Computed values

With GGA-PBEsol, we obtain for the Sb<sub>Se</sub> defect in a sheet of ZrSn<sub>2</sub>Se<sub>6</sub> (1/24 substitution) (remark: doubtful) a workfunction of 5.43 eV. Calculations on the (100) face of ThCuAsO (P4/nmm) (7.9 Å slab) with r²SCAN yield a mean distance to the closest neighbouring atom of 2.323 Å, a z<sub>max</sub> − z<sub>min</sub> of the slab's atomic positions of 6.215 Å and a smallest interatomic separation of 2.225 Å. Calculations on the (010) face of Rb<sub>5</sub>H<sub>3</sub>Cl<sub>2</sub> (C2/m) (4.3 Å slab) with r²SCAN+D4 (remark: doubtful: the cells may differ in a second way, such as a distortion that only some of them made, so their differences needn't come from the stated change) yield a computed energy gap of 3.38 eV. With r²SCAN, we obtain for ordered MgAs<sub>1.75</sub>P<sub>0.25</sub> (P1) a computed energy gap of 1.38 eV. Calculations on ordered Mg<sub>0.4</sub>Zn<sub>0.6</sub>O (C2) with r²SCAN+D3(BJ)-ATM yield a formation energy of -2.13 eV per atom. Calculations on the (11-20) face of RbLiHgF<sub>6</sub> (P312) (5.4 Å slab) with GGA-PBEsol yield a CBM depth below vacuum of 7.09 eV. Calculations on AgAuCu<sub>4</sub>I<sub>4</sub>Br<sub>4</sub> (Imm2) with BLYP (remark: doubtful: it includes the strain energy of another functional's geometry) yield a formation energy of -0.29 eV per atom. Calculations on the Al<sub>Zn</sub> defect in ZnMn<sub>2</sub>Te<sub>4</sub> (I4<sub>1</sub>/amd) (1/4 substitution) with HSE yield an electronic DOS in a window of about ±0.4 eV centered on the Fermi energy of 0.298 states/eV per atom, a spin polarization P close to the Fermi level of 93.07 %, a total spin magnetic moment of the cell of 33 μB and a maximum atom-resolved spin moment of 4.473 μB.